Calculated properties

formula, space group, theory, mass density [g/cm^3], E_hull (compound itself excluded from the hull) [meV/atom]
monoclinic CuCr2O7 (copper dichromate), "C2/c, monoclinic", r2SCAN+U, 2.98, 15